With hybrid DFT (HSE06), we obtain for the (Sr_Hf–Sc_Hf) defect complex in polar orthorhombic HfO₂ (Pca2₁) (remark: the host may rearrange around Sc_Hf–Sr_Hf(+2); the host may rearrange around Sr_Hf(+2)) an E_bind (Sc_Hf⁰ + Sr_Hf²⁺ → (Sc_Hf–Sr_Hf)²⁺, positive means attraction) of 0.52 eV.